compound & symmetry & functional & calculated minimum direct energy gap [eV] \\
\hline
TiWO5 & C2/m, No. 12 & DFT-HSE06 & 3.70 \\